DFT results

Formula  Space group  Case  Functional  Remark  Result
single interstitial Si atom in a-W64B20N16  -  largest interstitial voids as initial sites, relaxed, arithmetic mean over sites  RPBE on r2SCAN geometries  not checked against measurements; a learned potential made the glass  solution energy relative to bulk Si 0.05 eV
IrSi  Pnma, #62  Al substituting for Ir  DFT (r2SCAN)  not checked against measurements  defect formation energy of dissolved Al, chemical potentials fixed by bulk Al and bulk Ir 0.43 eV